Computed values

crystal	case	theory	remark	result
Ge–Ge bond oxidation in Ge(GeH3)2(OH)-GeH3 (a germanium cluster model) by H2O2 in aqueous solution	3 further explicit waters, etchant at 1 mol/L, one-step oxidation	LC-ωPBE-D3(BJ)/SMD//B3LYP-D4	this method missed its lab check	transition-state Gibbs free energy relative to separated reactants, formation of 2 Ge-O bonds with Ge-Ge and O-O cleavage at 25 °C 174.7 kJ mol⁻¹
wet-etch step in which aqueous OH⁻ breaks the W-O bond of the WO3 cluster model WO2(OH)-OWO2OH	4 further explicit waters, etchant at 1 mol/L, hydrolysis	r2SCAN-D4/SMD//B3LYP-D4	this method missed its lab check; includes the metal's uptake of water; the metal may hold too few waters; forms with a further bridge, which can be much lower, were left out	Gibbs energy of activation Δ‡G from separated reactants (tungsten–oxygen bond cleavage, T = 25 °C) -88.7 kJ mol⁻¹
Si–Br bond rupture by F⁻(aq) in the post-halogen-etch silicon model cluster Si(SiH3)3–Br	no further explicit waters, etchant at 1 mol/L, direct path with no adduct	ωB97M-V/SMD//B3LYP-D4	this method missed its lab check; no saddle was found, so a constrained structure stands in for it; with so few waters the separated reactants lie too high, so the etchant seems too reactive	free energy of activation (ΔG‡) measured from the separate reactants for replacing the Si-Br bond with Si-F at 25 °C 19.2 kJ mol⁻¹
wet-etch step in which aqueous OH⁻ breaks the Nb-O bond of the Nb2O5 cluster model NbO(OH)2-ONbO(OH)2	3 further explicit waters, etchant at 1 mol/L, hydrolysis	PBE0-D3(BJ)/SMD//B3LYP-D4	this method missed its lab check; in ωB97M-V/SMD it lies below a neighboring minimum, so is no barrier from that side; includes the metal's uptake of water; the metal may hold too few waters; forms with a further bridge, which can be much lower, were left out	Gibbs energy of activation Δ‡G from separated reactants (niobium–oxygen bond cleavage, T = 25 °C) -30.7 kJ mol⁻¹
wet-etch step in which aqueous OH⁻ breaks the Sn-O bond of the SnO cluster model Sn(OH)-OSnOH	3 further explicit waters, etchant at 1 mol/L, hydrolysis	LC-ωPBE-D3(BJ)/SMD//B3LYP-D4	this method missed its lab check; no saddle was found, so a constrained structure stands in for it; includes the metal's uptake of water; the metal may hold too few waters; forms with a further bridge, which can be much lower, were left out	Gibbs energy of activation Δ‡G from separated reactants (tin–oxygen bond cleavage, T = 25 °C) -68.6 kJ mol⁻¹
oxidation by aqueous peracetic acid (PAA) of the Ge–Ge bond in germanium modeled as a Ge(GeH3)2(OH)–GeH3 cluster	3 further explicit waters, etchant at 1 mol/L, one-step oxidation	LC-ωPBE-D3(BJ)/SMD//B3LYP-D4	this method missed its lab check	ΔG‡ (separated-reactant reference), 2 Ge-O bonds form while Ge-Ge and O-O break and H transfers, 25 °C 140.2 kJ mol⁻¹
aqueous H2O2/H3O⁺ oxidation of the Ge-Si bond in the SiGe model cluster GeH2(SiH3)-SiH3	3 further explicit waters, etchant at 1 mol/L, its parts already together, one-step oxidation	LC-ωPBE-D3(BJ)/SMD//B3LYP-D4	this method missed its lab check	Gibbs energy of the transition state relative to the separated reactants (Ge-O forms, Si-O forms, Ge-Si breaks, O-O breaks and 2 H transfers, 25 °C) 145.8 kJ mol⁻¹